{"formula": "rhombohedral LiAlPCl", "sg": "R3m, No. 160", "xc": "DFT (PBEsol)", "volume per atom [Å^3/atom]": 22.8}
{"formula": "SnTi2S6", "sg": "P-3m1", "xc": "PBE+D3(BJ)", "stiffness matrix element C44 [GPa]": 13.30}
{"formula": "Ca3Zr3Sn2C2", "sg": "P-4m2", "case": "-0.5% biaxial strain in the (100) plane", "xc": "DFT (PBE)", "volume per atom [Å^3/atom]": 21.3}
{"formula": "cubic KPbCl3", "xc": "SevenNet-l3i5 (machine-learned potential)", "volume per atom [Å^3/atom]": 37.0}
{"formula": "hexagonal Na2LiSbO4", "sg": "P-6m2, No. 187", "xc": "DFT (r2SCAN)", "remark": "doubtful: it includes the strain energy of another functional's geometry", "formation enthalpy [eV per atom]": -1.48}
{"formula": "monoclinic TaW6Mo", "sg": "P2/m, No. 10", "case": "under biaxial strain of +2% in the (001) plane", "xc": "DFT (PBE)", "volume per atom [Å^3/atom]": 16.6}
{"formula": "monoclinic ordered In0.8Al0.2As0.6Sb0.4", "sg": "Cm, No. 8", "case": "in the unit cell of In4AlP3Sb2", "xc": "DFT (PBEsol)", "avg. NN distance rNN [Å]": 2.554, "average of the 4 shortest interatomic distances from the As site [Å]": 2.556}
{"formula": "cubic SrVO3", "case": "under biaxial strain of +1% in the (111) plane", "xc": "WC", "calculated energy gap [eV]": 0.00}
{"formula": "ZrVN2", "sg": "P4/mmm", "xc": "DFT-LDA", "remark": "doubtful", "near-EF spin polarization [%]": 14.12, "largest on-site spin moment [Bohr magnetons]": 0.298}
{"formula": "monoclinic LiPSe2", "sg": "Cc, No. 9", "xc": "DFT (PBE)", "average electron effective mass [m0]": 0.38}
{"formula": "Sn3Si7", "sg": "R3m", "case": "-1.6% biaxial strain in the (0001) plane", "xc": "DFT-LDA", "volume per atom [Å^3/atom]": 22.7}
{"formula": "hexagonal NaYPd10", "sg": "P6/mmm, No. 191", "xc": "DFT (PBE)", "volume per atom [Å^3/atom]": 18.3}